Computed values

Compound; Space group; Functional; Mean atomic volume [A^3/atom]
MgCoO2; No. 156; r²SCAN; 11.1